With HSE06 on r²SCAN geometries, we obtain for a Zn atom (bonded to 4 O at 1.85 to 2.08 Å) in a-InGaZnO4 (cooling rate 3 K/ps) (pristine structure from quench run 5) (remark: such values missed their lab check; a learned potential made the glass) a ⁶⁷Zn quadrupolar coupling constant C_Q of -28.7 MHz.